Calculated properties

(001) tetragonal ReAg6Al2 surface [I4/mmm] / DFT-PBEsol / WF: 4.21 eV
(21-30) hexagonal CaNi3B2 surface [P6/mmm], spin-unpolarized / DFT-PBEsol / WF: 3.53 eV
(10-16) trigonal Zn2GeTe4 surface [P-3m1] / r2SCAN+rVV10 / WF: 5.28 eV
FeCo2B [Pnma], (120) surface / DFT (r2SCAN) / WF: 4.49 eV
(10-14) rhombohedral Sc5N4 surface [R-3m] / DFT (r2SCAN) / WF: 2.87 eV
(10-18) hexagonal Ti3Re2AlB4 surface [P63/mmc] / DFT (r2SCAN) / WF: 4.35 eV
(102) tetragonal YCo2P2 surface [I4/mmm] / DFT (r2SCAN) / WF: 4.06 eV
(001) monoclinic Gd2GaHf3N3 surface [C2/m] / DFT (r2SCAN) / WF: 2.38 eV
NiPd5 [P4/mmm], (103) surface / DFT (r2SCAN) / WF: 4.82 eV
tetragonal ZrAs2 (zirconium diarsenide) [I4/mcm], (110) face / DFT (r2SCAN) / WF: 5.34 eV
(110) tetragonal BaAl4 surface [I4/mmm] / DFT (r2SCAN) / WF: 3.46 eV
(001) tetragonal LaB2C2 surface [P4/mbm] / DFT (r2SCAN) / WF: 2.52 eV